First-principles data

SevenNet-l3i5 (machine-learned potential) run on orthorhombic Br1 F1 O1 Sn2 (Cmme) finished: formation energy = -1.48 eV per atom
LDA run on triclinic Cd1 O2 Sn1 (P1), V(Sn)^{0} defect (site 1 of 3), 24-atom supercell, elemental reference states (remark: doubtful: it includes the strain energy of another functional's geometry) finished: formation energy = 5.77 eV
MACE-MPA-0 (machine-learned potential) run on monoclinic As2 Bi1 Sb1 Se2 Te4 (Pm) (remark: doubtful: it includes the strain energy of another functional's geometry) finished: energy of mixing from Bi3SbSe2Te4 and As3SbSe2Te4 in the R3m structure = 11.95 meV/atom
PBEsol run on ZrPd2Si2 (Cmc21), neutral Si vacancy (5-fold site), 30-atom cell, from the pure elements finished: formation energy = 2.28 eV
HSE06 run on trigonal Na1 Rh1 S2(10-10) surface (P-3m1), d_slab = 9.3 Å finished: mean distance to the nearest neighbour = 2.433 Å, distance between the film's outermost nuclei = 7.936 Å, shortest distance between two atoms = 2.247 Å
LDA run on tetragonal Ge1 V1 Y1(100) surface (P4/nmm), d_slab = 5.8 Å finished: computed band gap = 0.00 eV
PBEsol run on GdAlO3 perovskite (Pnma), Cd substituting for Al, 12.5% Cd finished: largest spin moment on one atom = 6.866 μB
HSEsol run on Ni2 Pt7, slab model of the (11-20) surface, thickness ≈ 7 Å, indexed as {211} in the underlying cubic cell finished: computed band gap = 0.00 eV
PBEsol run on Na2LiCoH6 (P-3m1) finished: shear modulus (Hill average) = 16.05 GPa, Young's modulus (Hill average) = 38.62 GPa, elastic constant C11 = 56.51 GPa, elastic constant C12 = 11.77 GPa, elastic constant C13 = -2.97 GPa
r2SCAN run on tetragonal Co1 Cu2 Pt1(110) surface (P4mm), d_slab = 7.5 Å finished: surface energy = 1.93 J/m²
HSEsol run on hexagonal MoN (molybdenum mononitride) (P6_3/mmc), Zn(Mo) defect (site 1 of 2), 25% Zn substitution finished: density of states within about 0.4 eV of the Fermi level = 0.194 states/eV per atom
PBEsol run on Ga4AlAs2Sb3 (Cm), Si substituting for Sb (site 3 of 3), 1 in 9 finished: substitution energy = 0.69 eV
HSE12s run on hexagonal Co3 Zn1(11-20) surface (P-6m2), d_slab = 3.8 Å (remark: doubtful: the cells may be in different spin or electronic states, so their differences needn't come from the stated change) finished: work function = 4.14 eV
HSE06 run on tetragonal Hf5 Mo1 Ru4(110) surface (P4/mmm), d_slab = 6.8 Å (remark: doubtful) finished: density of states within about 0.2 eV of the Fermi level = 0.584 states/eV per atom
HSE06 run on Ag2ClBr (Fmm2), (100) surface, 16.8 Å film finished: mean distance to the nearest neighbour = 2.584 Å, distance between the film's outermost nuclei = 15.89 Å, shortest distance between two atoms = 2.452 Å
PBEsol run on trirutile nickel tantalate, Mg(Ni) defect, 1 of 4 replaced finished: net spin moment of the cell = 6 μB, largest spin moment on one atom = 1.561 μB
HSE06 run on Ag2CuPS4 (I-4), (100) surface, 8.3 Å film finished: computed smallest direct gap = 2.570 eV
r2SCAN run on cubic Cr4 S8 Sn1(001) surface (F-43m), d_slab = 10.0 Å finished: ionization potential = 5.56 eV
r2SCAN run on orthorhombic Ni2 Pd1(100) surface (Immm), d_slab = 6.5 Å (remark: doubtful: it includes the strain energy of another functional's geometry) finished: surface energy = 2.07 J/m²
r2SCAN run on trigonal Ga5 Ir1 Sc3 (P31m), V(Ga)^{0} defect (9-fold site), 27-atom supercell, elemental reference states finished: formation energy = 2.10 eV
HSE06 run on Sr2Pt4CuAl3 (P-4m2), Zn substituting for Al (4-fold site), 1 in 12 finished: density of states within about 0.4 eV of the Fermi level = 0.363 states/eV per atom
HSE06 run on YGa3Al2 (P-3m1), (10-10) surface, 3.9 Å film finished: work function = 4.32 eV
PBEsol run on hexagonal Al1 Ga1 Pt2 Zr2 (P-6m2), Si(Ga) defect, 1 of 6 replaced finished: substitution energy = -0.24 eV
MS0 run on tetragonal Au2 Ir1 Mg3(110) surface (P4/mmm), d_slab = 11.0 Å finished: density of states within about 0.2 eV of the Fermi level = 0.408 states/eV per atom
HSE12s run on monoclinic Ca2 Li1 N1 Te1 (C2/m) finished: computed band gap = 1.35 eV
HSE06 run on monoclinic Ir2 Sn3(100) surface (C2/c), d_slab = 9.9 Å finished: computed band gap = 0.00 eV
MS-PBEl run on CrCo4Rh4 (Cm) finished: net magnetic moment = 1.15 μB per atom
PBEsol run on BaMgCu2Si2 (P-3m1), Zn substituting for Cu, 5.56% Zn finished: density of states within about 0.4 eV of the Fermi level = 0.442 states/eV per atom
r2SCAN+rVV10 run on tetragonal Ag1 Ga4 Ir3 La2 (P-4m2) finished: density of states within about 0.4 eV of the Fermi level = 0.660 states/eV per atom
r2SCAN+D3(BJ)-ATM run on monoclinic Al2 As1 Ga4 Sb5(100) surface (C2), d_slab = 19.2 Å finished: ionization potential = 4.87 eV
BKS (force field) run on α-cristobalite SiO2 (P41212), (001) surface, 5.3 Å film finished: surface energy = 3.13 J/m² [lab value: SiO2 (phase not stated): mean surface energy 0.287 J/m²]
r2SCAN run on rhombohedral Ga2 In1 P3 (R3) finished: computed widest gap near the Fermi level = 1.349 eV, computed gap between filled and empty levels = 1.349 eV